First-principles data

| Crystal | Symmetry | Case | Theory | Surface energy [J/m2] |
|---|---|---|---|---|
| (001)-oriented Ba₂(O₂)F₂ surface | C2/m, #12 | top layer F, then Ba | r²SCAN | 0.36 |
| Ta₂NiS₅ (tantalum nickel sulfide) | Cmcm, #63 | (021) slab, top layer S, then S, Ta, Ni and S | r²SCAN+rVV10 | 0.38 |
| (101̄0)-oriented Mn₂InCr₃Se₈ surface | R3̄m, #166 | top layer half a plane of Cr₂Se₄, then Se | r²SCAN | 0.86 |
| (100)-oriented La₃Cu₂Al₃ surface | Cmcm, #63 | top layer La₃Cu₂Al₃, then La₃Cu₂Al₃ | r²SCAN | 1.02 |